Calculated properties

r²SCAN run on RbFe2Ni3As2 (R-3m) finished: density = 6.35 g/cm^3, cohesion energy = 3.97 eV/atom, DOS(EF) = 0.56 per eV per atom
r²SCAN run on Na2O4TlV (No. 121) finished: density = 4.93 g/cm^3, cohesion energy = 4.64 eV/atom
r²SCAN run on B4Mo3 (No. 71) finished: density = 8.18 g/cm^3, cohesion energy = 6.38 eV/atom, DOS(EF) = 0.42 per eV per atom
r2SCAN+U run on FeLiMn2O4 (No. 31) finished: density = 4.04 g/cm^3, energy relative to competing phases = 4 meV/atom
r²SCAN run on InNaSe4Zn2 (No. 82) finished: density = 4.64 g/cm^3, cohesion energy = 2.95 eV/atom
r²SCAN run on Hf2InZr2 (No. 11) finished: density = 9.71 g/cm^3, energy relative to competing phases = 45 meV/atom, cohesion energy = 5.46 eV/atom, DOS(EF) = 0.91 per eV per atom
r²SCAN run on B2BaO10S2 (No. 154) finished: density = 3.18 g/cm^3, energy relative to competing phases = 38 meV/atom, cohesion energy = 5.38 eV/atom
r2SCAN+rVV10 run on Ca3S4Sr (No. 221) finished: density = 2.90 g/cm^3, energy relative to competing phases = 26 meV/atom, cohesion energy = 5.07 eV/atom
r2SCAN+rVV10 run on CoSi2Y (No. 63) finished: density = 5.30 g/cm^3, energy relative to competing phases = -3 meV/atom, cohesion energy = 5.51 eV/atom, DOS(EF) = 0.44 per eV per atom
r2SCAN+rVV10 run on BrScSe (No. 156) finished: density = 4.24 g/cm^3, energy relative to competing phases = 42 meV/atom, cohesion energy = 4.72 eV/atom
r2SCAN+U run on F6FeSc (No. 148) finished: density = 3.18 g/cm^3, energy relative to competing phases = 8 meV/atom
HSE06 run on CsS3Ta (No. 194) finished: density = 4.69 g/cm^3
r²SCAN run on Co3La2Te (No. 166) finished: density = 6.48 g/cm^3, cohesion energy = 4.60 eV/atom, DOS(EF) = 0.56 per eV per atom
r²SCAN run on Hf2Ni2Sn (No. 6) finished: density = 11.06 g/cm^3, energy relative to competing phases = 133 meV/atom, cohesion energy = 5.53 eV/atom, DOS(EF) = 0.37 per eV per atom
r2SCAN+rVV10 run on BiCaClO2 (No. 11) finished: density = 5.41 g/cm^3, energy relative to competing phases = 18 meV/atom, cohesion energy = 4.60 eV/atom
r2SCAN+U run on CoMnO2 (No. 31) finished: density = 4.59 g/cm^3, energy relative to competing phases = 56 meV/atom
r2SCAN+rVV10 run on O3SbV (No. 148) finished: density = 5.00 g/cm^3, energy relative to competing phases = 35 meV/atom, cohesion energy = 5.32 eV/atom
r²SCAN run on NTc (No. 160) finished: density = 8.37 g/cm^3, energy relative to competing phases = 75 meV/atom, cohesion energy = 5.61 eV/atom, DOS(EF) = 0.52 per eV per atom
r²SCAN run on AlLiO2 (No. 227) finished: density = 3.46 g/cm^3, cohesion energy = 5.67 eV/atom [observed: AlLiO2 (phase not stated): density = 2.55 g/cm³]
r²SCAN run on Sc2Fe3Al (P63/mmc) finished: density = 5.15 g/cm^3, energy relative to competing phases = 10 meV/atom, cohesion energy = 4.53 eV/atom, DOS(EF) = 0.67 per eV per atom
PBE run on LiInI4 (C2) finished: density = 2.57 g/cm^3, energy relative to competing phases = 7 meV/atom, cohesion energy = 2.30 eV/atom
r²SCAN run on Ba2Bi3GaRb2 (No. 6) finished: density = 5.40 g/cm^3, energy relative to competing phases = 62 meV/atom, cohesion energy = 2.61 eV/atom, DOS(EF) = 0.04 per eV per atom
PBE run on O6TaTeY (No. 11) finished: density = 5.30 g/cm^3, energy relative to competing phases = 87 meV/atom, cohesion energy = 6.14 eV/atom
r²SCAN run on Cr2Co3Ge2 (R3m) finished: density = 8.03 g/cm^3, energy relative to competing phases = 102 meV/atom, cohesion energy = 4.14 eV/atom, DOS(EF) = 0.56 per eV per atom